Calculated properties

r²SCAN run on baddeleyite-type hafnium(IV) oxide, Ir_Hf center, net magnetization 1 μB (q = -4), 0 μB (q = -5), metastable geometry for q = -4 (remark: it has rearranged away from the named sites; one charge is never the lowest (negative U); the host also self-traps holes; such barriers missed their lab check, and real ones can be far lower) finished: Marcus barrier height for hole trapping at the defect with charge -5 = 1.58 eV